compound & space group & case & theory & remark & result \\
\hline
Pt2FeCo & No. 123 & - & DFT (PBEsol) & not the ground state & V/N 13.0 A^3/atom \\
VZrO4 & No. 26 & spin-paired calculation & rev-vdW-DF2+U & doubtful: it includes the strain energy of another functional's geometry & relative energy vs. FM start 576.8 meV per V atom \\
ordered Ge0.75Sn0.25 & No. 160 & uniaxial strain ∥ [11-20]: +1.5% & DFT (PBE) & - & V/N 27.2 A^3/atom \\
Ca2SrF6 & No. 139 & uniaxial strain ∥ [100]: +3% & DFT (PBEsol) & - & V/N 14.3 A^3/atom \\